Computed values

Formula  Symmetry  Method  Width of the hyperbolic region [eV]  Interband ε_2 averaged over 800–2500 nm
Cu4GaGe  Cmcm  r²SCAN  0.00  46
LaAuZn11  C2/m  r²SCAN  0.00  54
Ca2LaNi4In2  C2/m  r²SCAN  0.00  31
MgPt4Zn2Ge  P4/mmm  r²SCAN  0.00  25
CaAg4  I4/m  r²SCAN  0.00  25
CaInBi4  Cmcm  r²SCAN+rVV10  0.00  61
MgAg5Sb  P4/mmm  r²SCAN  0.00  34
Sr3Ag8In3  Immm  r²SCAN  0.00  49
ScHf2Zr  R3m  r²SCAN  0.00  41
Nb5Cu  P4/mmm  r²SCAN  0.00  58
Sc4Ru2In5  P2/m  r²SCAN  0.00  42
ordered CaIn0.25Ga0.75  Pmm2  r²SCAN  0.71  17